## tetragonal Au5Ag4Zn (P4/mmm, No. 123), (110)-oriented surface, 8.1 Å film
HSE06 hybrid DFT results
computed band gap: 0.00 eV

## LiCrBr4, V_Cr^0 in a sheet, 36-atom cell
DFT-LDA results
net spin magnetisation per cell: 12 Bohr magnetons
highest spin magnetic moment among all atomic sites: 2.892 Bohr magnetons

## trigonal Ca3Ag3As2Sb (P31m, No. 157), Au_Ag, 1 in 18
optB88-vdW results
computed E_gap (HOMO-LUMO): 0.000 eV

## Co2ZnSn4 (R-3m), (10-11) surface, 3.6 Å film
MACE-MPA-0 (machine-learned potential) results
specific surface energy: 0.74 J/m²

## tetragonal NdRhSi3 (I4mm, No. 107), (100)-oriented surface, 4.2 Å film
PBEsol+SOC results
near-Fermi-level density of states (DOS, window half-width ≈ 0.2 eV): 1.189 states/eV per atom
highest spin magnetic moment among all atomic sites: 3.063 Bohr magnetons
highest atom-resolved orbital moment m_L in absolute value: 2.162 Bohr magnetons

## orthorhombic ordered NbAs0.375P0.625 (Cmm2, No. 35), V_P^0 (site 2 of 3), 32-atom cell
HSEsol results
near-Fermi-level density of states (DOS, window half-width ≈ 0.4 eV): 0.255 states/eV per atom

## monoclinic Hf2NiGe2 (C2/m, No. 12), (010)-oriented surface, 3.9 Å film
DFT-LDA results
E_vac − E_F: 4.46 eV

## tetragonal Mg3In2Ge3N8 (P-4, No. 81), Na_Mg (site 1 of 2), 1 in 6
PET-OMat-S (machine-learned potential) results
ΔE_sub: 2.80 eV